r²SCAN predicts that VBe4C3 (space group R-3m) (remark: the magnetic order is undecided) has a magnetization M of 0.00 μ_B/atom. r²SCAN+rVV10 predicts that indium(II) telluride (InTe) (space group P-3m1) has a ρ_calc of 5.63 g/cm3, an energy above the convex hull of competing phases of -36 meV atom⁻¹ and an E_coh per atom of 3.01 eV/atom. When InTe (I4/mcm) is measured, the density is 6.29 g/cm³ (298 K). r²SCAN+rVV10 predicts that Be10P2Se7 (space group P4_2/nmc) has a calculated Kane energy parameter of the lowest vertical band-to-band transition of 0.00 eV. r²SCAN predicts that Sr3Ga2Ge4O14 (space group P321) (remark: without LO-TO splitting) has a highest-frequency Γ mode without LO–TO splitting of 848 1/cm.